compound, space group, system, theory, density of electronic states g(E) within roughly 0.2 eV on either side of the Fermi level [states/eV per atom]
manganese metal (Mn), P6₃/mmc, "(0001) slab, 4.0 Å thick layer", DFT-HSE06, 0.807